Compound & Symmetry & Method & Remark & Result & expt. \\
\hline
Hf$_{2}$Au & I4/mmm & LDA & - & unit cell dimension a 3.182 angstrom; lattice constant c 11.417 angstrom & a = 3.231, c = 11.606 Å (C11b) \\
antifluorite Rb2O & Fm-3m & HSE06 & - & calculated smallest direct gap 3.30 eV & - \\
LaRh & Cmcm & revPBE & - & unit cell dimension a 4.021 angstrom; b 11.514 angstrom; lattice constant c 4.223 angstrom & - \\
columbite manganese niobate & - & HSE06 & in its own antiferromagnetic order & magnetization M 0.00 μ_B/atom & - \\